Crystal; Method; Maximum C-C bond length within the adsorbate [Å]; Adsorbate C–H bond length [Å]
cyclo[CH(CH(CH3)2)CH2CH2CH(CH3)CH2CH2] adsorbed on Ru(0001); rev-vdW-DF2; 1.54; 1.14
cyclo[CH2CH2CH2CH2CH2] adsorbed on Ir(211); rev-vdW-DF2; 1.55; 1.15